Task: estimate the DLPNO-CCSD(T)/CBS//B3LYP-D4 plus ωB97M-V/SMD solvation result for the aqueous cleavage of the Si-Si bond of SiH2F-SiH3 (a cluster model of silicon) by OH⁻ (3 further explicit waters, etchant at 1 mol/L, associative path) (remark: this method missed its lab check; rough, as its top isn't a saddle).
Answer: overall free-energy barrier ΔG‡ (25 °C, largest climb from the reactants or any earlier minimum) 34.2 kJ/mol and log10 of the pseudo-first-order Eyring rate constant per bond in s⁻¹ at 25 °C and 1 mol/L etchant 6.8